{"compound": "Zr2TlAsSe2", "space_group": "R-3m", "method": "r²SCAN+rVV10", "magnetization M [μB/atom]": 0.00}